4H-SiC, boron-magnesium pair (B_Si–Mg_Si), on the quasi-cubic site of Si and the quasi-cubic site of Si, net spin 2 μB at charge -1 and 1 μB at charge -2 by HISS + one-dimensional multiphonon theory with HSE06 coupling (remark: the spin is unsure; from an extrapolated curve; other routes probably dominate; such values missed their lab check badly, and real capture can be far faster) => σp(T = 300 K) for direct multiphonon capture of a hole at a defect of charge -2 1e-15 cm²